With r2SCAN meta-GGA, we obtain for diffusion of B along the (112̄1)[11̄00] symmetric tilt GB in hcp Ru (remark: this method missed its lab check) an Em of interstitial B along [11̄00] of 1.13 eV and an Em of interstitial B along [112̄6̄] of 1.32 eV.